DFT results

1. β-trisilicon tetranitride, N vacancy defect (VN), charge -2, spin 1/2, on the N site with 3 Si at a mean 1.74 Å, about Cs symmetry, nucleus: N with 3 Si at 1.73 to 1.74 Å, 3.4 Å from the atom with the most spin, mean of 2 alike: r2SCAN on HSE06 geometries C_Q(¹⁴N) -2.26 MHz, spin-up minus spin-down electron count in the atom's Voronoi cell 0.018 electrons